formula & space group & functional & ΔEf [eV/atom] \\
\hline
ordered Sr0.5Ca2.5P2 & No. 12 & r2SCAN+rVV10 & -1.26 \\